Simulation summary

Bi2Te3-type indium sesquitelluride [R3̄m, rhombohedral] by MS1 → density of states within about 0.4 eV of the Fermi level 0.339 states/eV per atom